{"formula": "In2Al5As4P3", "sg": "R3m, rhombohedral", "xc": "GFN1-xTB (tight binding)", "volume [Å³ per atom]": 22.8}
{"formula": "In2Al2SeS3", "sg": "Cm, monoclinic", "case": "Cm-ordered, unlike-pair fraction 60%", "xc": "MACE-MPA-0 (machine-learned potential)", "energy relative to the Cm order with 40% unlike pairs [meV/atom]": 0.512}
{"formula": "palladium gold telluride (Pd2AuTe6)", "sg": "P-31m, trigonal", "case": "+2.4% biaxial (0001) strain at constant perpendicular cell length", "xc": "vdW-DF", "density of states within about 0.2 eV of the Fermi level [states/eV per atom]": 0.557}
{"formula": "BaAg2C2O6", "sg": "P-3, trigonal", "case": "in the PbAg2C2O6 lattice", "xc": "hybrid DFT (HSE06)", "calculated smallest direct gap [eV]": 4.889}